MoCl5 adsorbed on Si(111), with one CH3 on each top Si atom (coverage 0.87 per nm², intact) was studied in r2SCAN+rVV10 (remark: not checked against measurements; the gap nearly closes, so it's sensitive to the cell and method), where its adsorption energy, defined as E(adsorbate/surface) − E(surface) − E(free adsorbate) equals -0.87 eV.

H<sub>2</sub>O on a fluorinated monoclinic HfO<sub>2</sub>(001) slab with 7.6 F in bridging sites per nm² (molecular adsorbate, areal density 0.95 nm⁻²) was studied in HSE06-D3//r2SCAN+rVV10 (remark: not checked against measurements; one of several forms of this termination; the surface is metastable, as it has a lower form), where its adsorption energy, defined as E(adsorbate/surface) − E(surface) − E(free adsorbate) equals -1.24 eV.

NF<sub>3</sub> on an amorphous SiO<sub>2</sub> film surface with [OH] = 4.1 nm⁻² (molecular adsorbate, areal density 0.69 nm⁻²) was studied in rev-vdW-DF2//r2SCAN+rVV10 (remark: the same calculation in r2SCAN+rVV10 missed its lab check; one small patch, and a learned potential made the glass; the surface is metastable, as it has a lower form; at best metastable, as a reacted form is lower in r2SCAN+rVV10), where its adsorption energy, defined as E(adsorbate/surface) − E(surface) − E(free adsorbate) equals -0.26 eV.

WF<sub>6</sub> on fluorinated α-Al<sub>2</sub>O<sub>3</sub>(0001), bridging F density 15.3 × 10¹⁴ cm⁻² (molecular adsorbate, areal density 0.73 nm⁻²) was studied in HSE06-D3//r2SCAN+rVV10 (remark: not checked against measurements), where its adsorption energy, defined as E(adsorbate/surface) − E(surface) − E(free adsorbate) equals -0.35 eV.

Within r2SCAN+rVV10//rev-vdW-DF2, MoO2(acac)2 adsorbed on Mo(110) precovered with 3.4 C2H5 per nm² (1.75 nm² cell, acac: acetylacetonate) (remark: the same calculation in rev-vdW-DF2 missed its lab check on clean surfaces) is found to have an energy of adsorption (negative = exothermic) of -5.73 eV.

CH<sub>4</sub> adsorbed on the Ir (211) facet was studied in rev-vdW-DF2 (remark: this method missed its lab check), where its energy of adsorption (negative = exothermic) equals -0.22 eV.

SiMe3(NHSiMe3) adsorbed on bare Ru(0001) (molecular adsorbate, areal density 0.99 nm⁻²) was studied in rev-vdW-DF2 (remark: the same calculation in r2SCAN+rVV10 missed its lab check; at best metastable, as a reacted form is lower in r2SCAN+rVV10), where its adsorption energy, defined as E(adsorbate/surface) − E(surface) − E(free adsorbate) equals -0.79 eV.